First-principles data

Sr6Au5As in Immm, no. 71 by r²SCAN -> DOS(EF) 0.48 per eV per atom
Sr2IrN in P4/mmm, no. 123 by r²SCAN+rVV10 -> DOS(EF) 0.53 per eV per atom
LaRhCuGa2 in P4/nmm, no. 129 by r²SCAN -> DOS(EF) 0.74 per eV per atom
Ca5Ag4Ge in P4/mmm, no. 123 by r²SCAN -> DOS(EF) 0.62 per eV per atom